- Ni2SSe in P-6m2: r2SCAN+rVV10 atomic volume 14.1 Å³ per atom
- Fe2CoNi intermetallic in Fm-3m: EAM (force field) (remark: without LO-TO splitting) highest Γ-point phonon frequency 278 cm^-1